Computed values

## polar o-ZrO2 co-doped with cation-site Sc (12.5%) and anion-site F (6.25%), 0 GPa, Zr28Sc4O60F4 quasirandom supercell, single configuration
HSE06 on r²SCAN+rVV10 geometries results
remark: not checked against measurements
calculated VBM–CBM gap (counting any defect levels): 5.57 eV

## gas-phase dissociation Zr(NH2)(NMe2)⁺ → Zr(NMe2)⁺ (rearranged) + NH2
ωB97M-V//ωB97X-D3(BJ) results
remark: not checked against measurements
energy of dissociation at 0 K: 4.33 eV